Computed values

Mg$_5$Pd$_4$In$_4$ intermetallic (I4/m, No. 87) was studied in GGA-PBEsol, where its lowest optical phonon at the zone centre (negative if imaginary) equals 33.45 cm⁻¹.

Within GGA-PBEsol, the (001) surface of ytterbium platinum germanide YbPtGe (Pnma, No. 62) (11.2 Å thick film) is found to have a work function of 3.05 eV.

Within GGA-PBEsol, a thin (110)-oriented layer of barium indium tantalum oxide BaInTaO$_5$ (ca. 11 Å thick, in the ordered crystal's own setting, outermost Ba sites occupied by Ra) is found to have a calculated smallest direct gap of 2.593 eV.

Within LDA, a (010)-oriented ordered Hf$_{1.5}$Zr$_{0.5}$CN surface (C2/m, No. 12) (4.9 Å thick film) is found to have a work function of 3.33 eV.

Ga$_5$InP$_5$As (Cm, No. 8) was studied in r²SCAN, where its lattice constant a equals 13.21 Å, its lattice constant b equals 3.915 Å and its lattice constant c equals 11.18 Å.

TaNbCoSi2 (Imm2) was studied in HSE, where its bulk modulus equals 237 GPa.

The point defect Ge$_{Bi}$ in BiPbO$_2$Cl (P2$_1$/m, No. 11) (1-in-8 replacement) was studied in mBEEF, where its net spin moment of the cell equals 0.999 μB and its largest spin moment on one atom equals 0.357 μB.

The point defect S$_{N}$ (next to 2 Ru) in lanthanum ruthenium nitride La$_2$RuN$_3$ (Immm, No. 71) (1-in-15 replacement) was studied in HSE (remark: doubtful: the run may have ended in a false, metastable or unconverged electronic or spin state), where its density of states within about 0.4 eV of the Fermi level equals 0.250 states/eV per atom.

As measured, ZrCs2Cl6 (Fm-3m) has a = 10.407 Å (cubic) and a density of 3.33 g/cm³ (cubic). Within HSE, vacancy-ordered double perovskite ZrCs$_2$Cl$_6$ is found to have a lattice constant a of 10.66 Å, a density of 3.120 g/cm³, a mean distance to the nearest neighbour of 2.759 Å and a shortest distance between two atoms of 2.469 Å.

The neutral point defect Co$_{Zr}$ (14-fold site) in zirconium cobalt selenide Zr$_6$CoSe$_2$ (P31m, No. 157) (27-atom supercell) was studied in r²SCAN (remark: doubtful: the result may have an error that comes from the set-up or the analysis), where its mean outward shift of the defect site's first shell of neighbours equals 0.025 Å.

Within GGA-PBEsol, the neutral point defect Mn$_{Ga}$ in molybdenum manganese gallium nitride MoMnGaN (P-3m1, No. 164) (32-atom supercell) is found to have a density of states within about 0.4 eV of the Fermi level of 0.654 states/eV per atom, a spin polarisation near the Fermi level of -20.13 %, a net spin moment of the cell of 17.48 μB and a largest spin moment on one atom of 3.242 μB.

a (311)-oriented α-Sn surface (Fd-3m, No. 227) (d$_{slab}$ = 5.9 Å, hydrogen termination) was studied in r²SCAN, where its ionization potential equals 5.17 eV.